{"compound": "Sr3LaTaAl3O12", "space_group": "Amm2", "system": "V_{Al}^× defect (site 2 of 2), 40-site supercell, all Δμ = 0 relative to the elemental phases", "method": "GGA-PBEsol", "defect formation energy [eV]": 13.02}